Crystal	System	Functional	Remark	Depth of the bulk valence band maximum below the vacuum level of the positive polar face [eV]	Bulk-referenced IP on the negative side of the polarization [eV]
unsupported 8-cation-layer (011) slab cleaved from ferroelectric o-HfO$_2$ (Pca21)	c is the polar axis, O adatoms bound as peroxide, 1 per 37 Å² on each surface	one-shot HSE06 on r2SCAN+rVV10 orbitals and geometries	this method missed its lab check; it may have no barrier to the lower form; only metastable; the k-mesh can miss a band edge	6.74	7.93